crystal  symmetry  theory  bulk modulus B [GPa]
Mg2Zn3S4Se  I-4m2  PBE0  66
ordered Cs0.75Rb0.25Au  #221  GGA-PBEsol  10
Rh7Sn  Fm-3m  PET-MAD-S 1.6 (machine-learned potential)  228
NiAuIn2 intermetallic  #164  HSE  93